Computed values

| crystal | space group | theory | result |
|---|---|---|---|
| MgMnF6 | R-3, #148 | r²SCAN+U | mean linear thermal expansion at 300 K in the full quasi-harmonic approximation by r2SCAN+U 26.8 10⁻⁶/K; share of the positive part of the expansion at 300 K that modes with a negative Grüneisen parameter cancel, by r2SCAN+U 0.00 %; lowest thermal expansion in any direction at 300 K by r2SCAN+U 2.8 10⁻⁶/K; highest thermal expansion in any direction at 300 K by r2SCAN+U 34.8 10⁻⁶/K |
| MnZrO3 | R3c, #161 | r²SCAN+U | mean linear thermal expansion at 300 K in the full quasi-harmonic approximation by r2SCAN+U 7.1 10⁻⁶/K; share of the positive part of the expansion at 300 K that modes with a negative Grüneisen parameter cancel, by r2SCAN+U 0.00 % |
| CuCr2O4 | I41/amd | r²SCAN+U | mean linear thermal expansion at 300 K in the full quasi-harmonic approximation by r2SCAN+U 10.7 10⁻⁶/K; share of the positive part of the expansion at 300 K that modes with a negative Grüneisen parameter cancel, by r2SCAN+U 0.00 % |
| Mo2O3 | R-3c | r²SCAN+U | mean linear thermal expansion at 300 K in the full quasi-harmonic approximation by r2SCAN+U 3.4 10⁻⁶/K; share of the positive part of the expansion at 300 K that modes with a negative Grüneisen parameter cancel, by r2SCAN+U 12 % |